Computed values

Calculations on CsLiO [P21/c] with r2SCAN meta-GGA yield a volumetric mass density of 4.23 g/cm³, an E_hull (compound itself excluded from the hull) of 26 meV per atom and an atomization energy per atom of 3.22 eV/atom.
Calculations on Na2TlAgF6 [R3] with r2SCAN meta-GGA yield a volumetric mass density of 5.25 g/cm³, an E_hull (compound itself excluded from the hull) of 22 meV per atom and an atomization energy per atom of 3.47 eV/atom.